{"compound": "Sn4S3Se2Te3", "space_group": "P3m1", "system": "neutral S monovacancy (site 1 of 3), 36-atom cell, from the pure elements", "method": "DFT (LDA)", "remark": "doubtful: it includes the strain energy of another functional's geometry", "ΔE_f [eV]": 0.9}
{"compound": "YIn6GaN8", "space_group": "P-42m", "system": "neutral N monovacancy (next to 3 In and 1 Y), 32-atom cell, from the pure elements", "method": "DFT-r2SCAN", "ΔE_f [eV]": 1.9}
{"compound": "SrZn2F6", "space_group": "C2/m", "system": "neutral Cu interstitial, 36-atom cell, from the pure elements", "method": "DFT-r2SCAN", "ΔE_f [eV]": 3.9}
{"compound": "ordered Sn0.25Si0.25Ge0.5", "space_group": "Pmc21", "system": "neutral Si on the Sn site (site 2 of 2), 32-atom cell, from the pure elements", "method": "DFT-r2SCAN", "ΔE_f [eV]": -0.2}